DFT results

Within LDA, stannite Cu2HgSiTe4 ((110) biaxial strain, ε = +3%) is found to have an average volume per atom of 28 A^3/atom.